* crystalline Si3Ge (P-4m2) with 7.5×10²⁰ cm⁻³ of Ga impurities at 2.08% Si-site occupancy, ordered alloy, periodic array of neutral dopants, site beside 2 Si and 2 Ge, at the undoped r2SCAN lattice, site symmetry mm2, no spin-orbit coupling: TASK on r²SCAN geometries (remark: not checked against measurements) calculated band gap Eg of the undoped host 0.756 eV
* molybdenum-doped β-Ga2O3 (C2/m) at a doping level of 9.5×10²⁰ cm⁻³ (2.5% of the gallium sites), periodic array of neutral dopants, site beside 6 O, at the undoped r2SCAN lattice, no spin-orbit coupling: TASK on r²SCAN geometries (remark: not checked against measurements) calculated band gap Eg of the undoped host 4.059 eV
* GaAs (F-43m) with Sn on 6.25% of the Ga sites (1.4×10²¹ cm⁻³), periodic array of neutral dopants, at the undoped r2SCAN lattice, no spin-orbit coupling: r2SCAN (remark: not checked against measurements) calculated band gap Eg of the undoped host 0.925 eV
* Ge (Fd-3m) with Si on 1.56% of the Ge sites (6.8×10²⁰ cm⁻³), periodic array of neutral dopants, at the undoped r2SCAN lattice, no spin-orbit coupling, conduction band edge taken at L: TASK on r²SCAN geometries (remark: not checked against measurements; the band edge that is followed isn't the host's outermost in this method) calculated band gap Eg of the undoped host 0.785 eV
* ZnO (P63mc) with Be on 2.78% of the Zn sites (1.2×10²¹ cm⁻³), periodic array of neutral dopants, at the undoped r2SCAN lattice, no spin-orbit coupling: LAK on r²SCAN geometries (remark: not checked against measurements) calculated band gap Eg of the undoped host 1.465 eV, calculated energy gap between the highest occupied and lowest unoccupied bands of the doped cell on the k-point mesh 1.516 eV
* indium-doped β-Ga2O3 (C2/m) at a doping level of 6.3×10²⁰ cm⁻³ (1.67% of the gallium sites), periodic array of neutral dopants, site beside 6 O, at the undoped r2SCAN lattice, no spin-orbit coupling: r2SCAN (remark: not checked against measurements) calculated band gap Eg of the undoped host 2.964 eV, calculated energy gap between the highest occupied and lowest unoccupied bands of the doped cell on the k-point mesh 2.973 eV
* R3m-structured InGaZnO4 with 7.7×10²⁰ Tl atoms per cubic centimeter in place of 6.25% of its In atoms, crystal with Ga and Zn in separate layers, periodic array of neutral dopants, at the undoped r2SCAN lattice, no spin-orbit coupling: TASK on r²SCAN geometries (remark: not checked against measurements) calculated band gap Eg of the undoped host 2.672 eV, calculated energy gap between the highest occupied and lowest unoccupied bands of the doped cell on the k-point mesh 2.531 eV
* Si-site-doped SiGe (F-43m) with 8.7×10²⁰ Sb atoms per cm³ (3.7% of that sublattice), ordered alloy, periodic array of neutral dopants, at the undoped r2SCAN lattice, no spin-orbit coupling: r2SCAN (remark: not checked against measurements) calculated band gap Eg of the undoped host 0.774 eV
* crystalline Si3Ge (P-4m2) with 2.5×10²⁰ cm⁻³ of B impurities at 0.694% Si-site occupancy, ordered alloy, periodic array of neutral dopants, site beside 4 Si, at the undoped r2SCAN lattice, site symmetry -42m, no spin-orbit coupling: TASK on r²SCAN geometries (remark: not checked against measurements) calculated band gap Eg of the undoped host 0.756 eV
* zinc-blende SiC (3C, F-43m) with 6.25% Te substitution on the C sublattice (3.0×10²¹ dopants/cm³), periodic array of neutral dopants, at the undoped r2SCAN lattice, no spin-orbit coupling: LAK on r²SCAN geometries (remark: not checked against measurements) calculated band gap Eg of the undoped host 2.134 eV
* GaAs (F-43m) with Si on 3.12% of the Ga sites (6.9×10²⁰ cm⁻³), periodic array of neutral dopants, at the undoped r2SCAN lattice, no spin-orbit coupling: r2SCAN (remark: not checked against measurements) calculated band gap Eg of the undoped host 0.926 eV
* Si3Ge (P-4m2) with Te on 6.25% of the Ge sites (7.5×10²⁰ cm⁻³), ordered alloy, periodic array of neutral dopants, at the undoped r2SCAN lattice, no spin-orbit coupling: TASK on r²SCAN geometries (remark: not checked against measurements) calculated band gap Eg of the undoped host 0.757 eV
* ZnO (P63mc) with Al on 6.25% of the Zn sites (2.6×10²¹ cm⁻³), periodic array of neutral dopants, at the undoped r2SCAN lattice, no spin-orbit coupling: LAK on r²SCAN geometries (remark: not checked against measurements) calculated band gap Eg of the undoped host 1.464 eV
* GaN in the P63mc structure containing 6.1×10²⁰ tellurium impurities per cubic centimeter on 1.39% of the nitrogen lattice positions, periodic array of neutral dopants, at the undoped r2SCAN lattice, no spin-orbit coupling: r2SCAN (remark: not checked against measurements) calculated band gap Eg of the undoped host 2.326 eV
* ZnO in the P63mc structure containing 8.8×10²⁰ antimony impurities per cubic centimeter on 2.08% of the zinc lattice positions, periodic array of neutral dopants, at the undoped r2SCAN lattice, site symmetry 3m, no spin-orbit coupling: HSE06 on r²SCAN geometries (remark: not checked against measurements) calculated band gap Eg of the undoped host 2.513 eV
* 4H-SiC (P63mc) with a substitutional Ge concentration of 1.0×10²¹/cm³ (2.08% of Si lattice sites), periodic array of neutral dopants, site beside 4 C (hexagonal), at the undoped r2SCAN lattice, site symmetry 3m, no spin-orbit coupling: HSE06 on r²SCAN geometries (remark: not checked against measurements) calculated band gap Eg of the undoped host 3.136 eV
* scandium-doped R3m InGaZnO4 with a dopant concentration of 3.1×10²¹ cm⁻³ (25% of the gallium sites), crystal with Ga and Zn in separate layers, periodic array of neutral dopants, at the undoped r2SCAN lattice, no spin-orbit coupling: LAK on r²SCAN geometries (remark: not checked against measurements) calculated band gap Eg of the undoped host 1.981 eV, calculated energy gap between the highest occupied and lowest unoccupied bands of the doped cell on the k-point mesh 2.226 eV
* heavily phosphorus-doped germanium (Fd-3m, 3.12% of sites substituted, 1.4×10²¹ cm⁻³), periodic array of neutral dopants, at the undoped r2SCAN lattice, no spin-orbit coupling, conduction band edge taken at L: LAK on r²SCAN geometries (remark: not checked against measurements) calculated band gap Eg of the undoped host 0.754 eV
* ZnO in the P63mc structure containing 8.8×10²⁰ aluminum impurities per cubic centimeter on 2.08% of the zinc lattice positions, periodic array of neutral dopants, at the undoped r2SCAN lattice, no spin-orbit coupling: r2SCAN (remark: not checked against measurements) calculated band gap Eg of the undoped host 1.232 eV
* GaN (P63mc) with Cd on 1.39% of the Ga sites (6.1×10²⁰ cm⁻³), periodic array of neutral dopants, at the undoped r2SCAN lattice, no spin-orbit coupling: r2SCAN (remark: not checked against measurements) calculated band gap Eg of the undoped host 2.326 eV
* SnO2:Pb (P42/mnm, 4.17% of the Sn sublattice, [Pb] = 1.1×10²¹ cm⁻³), periodic array of neutral dopants, at the undoped r2SCAN lattice, no spin-orbit coupling: r2SCAN (remark: not checked against measurements) calculated band gap Eg of the undoped host 1.787 eV, calculated energy gap between the highest occupied and lowest unoccupied bands of the doped cell on the k-point mesh 1.673 eV
* 4H-SiC (P63mc) with N on 1.56% of the Si sites (7.6×10²⁰ cm⁻³), periodic array of neutral dopants, site beside 4 C (quasi-cubic), at the undoped r2SCAN lattice, site symmetry m, no spin-orbit coupling: LAK on r²SCAN geometries (remark: not checked against measurements) calculated band gap Eg of the undoped host 3.008 eV
* P-4m2 phase of Si3Ge in which bismuth substitutes for 4.17% of the silicon atoms (1.5×10²¹ dopants per cm³), ordered alloy, periodic array of neutral dopants, site beside 2 Si and 2 Ge, at the undoped r2SCAN lattice, site symmetry mm2, no spin-orbit coupling: HSE06 on r²SCAN geometries (remark: not checked against measurements) calculated band gap Eg of the undoped host 0.905 eV
* SiGe (F-43m) with N on 1.56% of the Si sites (3.7×10²⁰ cm⁻³), ordered alloy, periodic array of neutral dopants, at the undoped r2SCAN lattice, no spin-orbit coupling: LAK on r²SCAN geometries (remark: not checked against measurements) calculated band gap Eg of the undoped host 1.111 eV